Simulation summary

Compound, Case, Functional, Remark, H − H(separated reactants) at 298 K [kJ/mol]
product complex of the gas-phase ligand exchange Ir(hfac)(CO)2 + Al(CH3)3 → Ir(CH3)(CO)2 + Al(hfac)(CH3)2, singlet; hfac: hexafluoroacetylacetonate, PBE0-D3(BJ)//ωB97X-D3(BJ), not checked against measurements, -189.7
the product complex of the gas-phase ligand exchange Cu(acac)2 + SiCl4 → Cu(acac)Cl + SiCl3OC(CH3)(CHC(CH3)(O)), doublet; acac: acetylacetonate, r2SCAN-D4//ωB97X-D3(BJ), not checked against measurements, -17.7
pre-reaction adduct of the vapor-phase abstraction Nb(N(CH3)2)5 + OH → Nb(CH3NCH2)(N(CH3)2)4 + H2O, multiplicity = 2, ωB97M-V//ωB97X-D3(BJ), not checked against measurements, -200.3
the product complex of the gas-phase ligand exchange Ta((CH3)3CN)(N(CH3)2)3 + Al(CH3)3 → Ta((CH3)3CN)(N(CH3)2)2(CH3) + Al(N(CH3)2)(CH3)2, singlet, ωB97M-V//ωB97X-D3(BJ), not checked against measurements, -177.5
the reactant complex of the gas-phase protolysis SiBr(OH)3 + H2O → Si(OH)4 + HBr, singlet, PBE0-D3(BJ)//ωB97X-D3(BJ), not checked against measurements, -28.6
intermediate in the gas-phase ligand-exchange reaction MoO2Br2 + TiCl4 → MoO2BrCl + TiBrCl3, "singlet state, old and new bonds both present", r2SCAN-D4//ωB97X-D3(BJ), not checked against measurements, 33.9
post-reaction complex of the gas-phase protolysis WH2Cl4 + H2 → WH3Cl3 + HCl, singlet spin state, ωB97M-V//ωB97X-D3(BJ) (ωB97X-V for some structures), not checked against measurements, 13.1
the reactant complex of the gas-phase protolysis Rh(Me-amd)(CO)2 + HBr → RhBr(CO)2 + HMe-amd, "singlet; HMe-amd: N,N'-dimethylacetamidine, Me-amd: N,N'-dimethylacetamidinate", PBE0-D3(BJ)//ωB97X-D3(BJ), not checked against measurements, -39.5
the reactant complex of the gas-phase protolysis ReF6 + N2H4 → Re(NH2NH)F5 + HF, doublet, r2SCAN-D4//ωB97X-D3(BJ), not checked against measurements; spin-contaminated; strong spin-orbit coupling is left out, -78.2
post-reaction complex of the gas-phase protolysis RuF5 + HI → RuF4I + HF, multiplicity = 4, ωB97M-V//ωB97X-D3(BJ), not checked against measurements, -129.6
post-reaction complex of the gas-phase protolysis PtH3F3 + H2 → PtH4F2 + HF, S = 1, PBE0-D3(BJ)//ωB97X-D3(BJ), "not checked against measurements; a species has a lower, rearranged form; strong spin-orbit coupling is left out", -140.5
reactant complex of the gas-phase protolysis Ir(acac)(cod) + HCOOH → Ir(HCOO)(cod) + Hacac, "singlet; Hacac: acetylacetone (enol), acac: acetylacetonate, cod: 1,5-cyclooctadiene", PBE0-D3(BJ)//ωB97X-D3(BJ), not checked against measurements, -37.2
reactant-side complex on the gas-phase abstraction pathway from Si(OCH3)4 + Cl to Si(OCH2)(OCH3)3 + HCl, multiplicity = 2, ωB97M-V//ωB97X-D3(BJ), not checked against measurements, -26.6
reactant complex of the gas-phase ligand exchange Ni(EtCp)2 + AlCl3 → Ni(EtCp)Cl + Al(EtCp)Cl2, S = 1, PW6B95-D3(BJ)//ωB97X-D3(BJ), not checked against measurements, -89.9
reactant complex (RC) of the oxidative addition Ni(CO)3(g) + H2S(g) → NiH(SH)(CO)3(g), singlet spin state, r2SCAN-D4//ωB97X-D3(BJ), not checked against measurements, -61.9
pre-reaction complex of the gas-phase protolysis Ti(CH3)Cl3 + (CH3)2NNH2 → Ti(CH3N(CH3)NH)Cl3 + CH4, singlet spin state, r2SCAN-D4//ωB97X-D3(BJ), not checked against measurements, -61.1